When CoNbO4 [C2/m] is calculated with r2SCAN+U, the quadrupole coupling size (Nb) is 20.5 MHz and the highest NQR line (Nb) is 3.40 MHz.
When ScNi3Ga2 [P6/mmm] is calculated with r2SCAN meta-GGA, the quadrupole coupling size (Ni) is 3.86 MHz, the highest NQR line (Ni) is 2.18 MHz, the field gradient Vzz (Ga) is -9.16 ×10²¹ V/m², the field gradient's asymmetry (Ga) is 0.00, the quadrupole coupling size (Ga) is 37.9 MHz and the highest NQR line (Ga) is 18.9 MHz.
We ran r2SCAN+rVV10 on Rb2Bi2NpS6 [C2/m] and found that its quadrupole coupling size (Bi) is 42.0 MHz and its highest NQR line (Bi) is 6.44 MHz.
When Ti2CrIr2PdAl2 [P-4m2] is calculated with r2SCAN meta-GGA, the quadrupole coupling size (Cr) is 2.89 MHz, the highest NQR line (Cr) is 1.44 MHz, the field gradient Vzz (Pd) is 1.16 ×10²¹ V/m², the field gradient's asymmetry (Pd) is 0.00, the quadrupole coupling size (Pd) is 18.6 MHz and the highest NQR line (Pd) is 5.57 MHz.
We ran r2SCAN+rVV10 on NiMnTe2 [P21/c] and found that its quadrupole coupling size (Mn) is 23.4 MHz and its highest NQR line (Mn) is 6.84 MHz.
We ran r2SCAN+rVV10 on BaSc2Bi2O [P4/mmm] and found that its quadrupole coupling size (Sc) is 21.3 MHz, its highest NQR line (Sc) is 4.33 MHz, its field gradient Vzz (Bi) is 15.3 ×10²¹ V/m², its field gradient's asymmetry (Bi) is 0.00, its quadrupole coupling size (Bi) is 156 MHz and its highest NQR line (Bi) is 26.0 MHz.
When LiThAsO [P4/nmm] is calculated with r2SCAN meta-GGA, the quadrupole coupling size (Th) is 1726 MHz, the highest NQR line (Th) is 518 MHz, the field gradient Vzz (As) is 0.74 ×10²¹ V/m², the field gradient's asymmetry (As) is 0.00, the quadrupole coupling size (As) is 5.60 MHz and the highest NQR line (As) is 2.80 MHz.
When CrMnGaC [R3m] is calculated with r2SCAN meta-GGA, the quadrupole coupling size (Mn) is 6.73 MHz, the highest NQR line (Mn) is 2.02 MHz, the field gradient Vzz (Ga) is -10.8 ×10²¹ V/m², the field gradient's asymmetry (Ga) is 0.00, the quadrupole coupling size (Ga) is 44.8 MHz and the highest NQR line (Ga) is 22.4 MHz.
We ran r2SCAN meta-GGA on Ca3MnGa3Ge2 [P-62m] and found that its quadrupole coupling size (Mn) is 29.3 MHz, its highest NQR line (Mn) is 8.64 MHz, its field gradient Vzz (Ga) is -7.82 ×10²¹ V/m², its field gradient's asymmetry (Ga) is 0.32, its quadrupole coupling size (Ga) is 32.3 MHz and its highest NQR line (Ga) is 16.4 MHz.
When Pu2Tc2Ge2C [C2/m] is calculated with r2SCAN meta-GGA, the quadrupole coupling size (Ge) is 44.9 MHz, the highest NQR line (Ge) is 7.47 MHz, the field gradient Vzz (C) is -2.93 ×10²¹ V/m² and the field gradient's asymmetry (C) is 0.48.
We ran r2SCAN meta-GGA on Ta6MoPd [I4/mmm] and found that its quadrupole coupling size (Pd) is 34.8 MHz and its highest NQR line (Pd) is 10.4 MHz.
When CsNbS4 [C2/c] is calculated with r2SCAN+rVV10, the quadrupole coupling size (Nb) is 29.3 MHz and the highest NQR line (Nb) is 4.60 MHz.